Simulation summary

free-standing (100) slab of nonpolar orthorhombic (Pbcn) HfO2 with 6 cation layers, +3% biaxially strained bare slab, indexed to a 4.9 × 5.7 × 5.2 Å cell
functional: r2SCAN+rVV10
remark: not checked against measurements; the k-mesh can miss a band edge
bulk-referenced electron affinity (average of the two surfaces): 3.16 eV